{"compound": "NbRu4Al3", "space_group": "I4/mmm", "method": "GGA-PBEsol", "isotropic aggregate VP [km/s]": 6.628, "shear sound speed (polycrystalline) [km/s]": 3.600, "θD^el [K]": 498.9}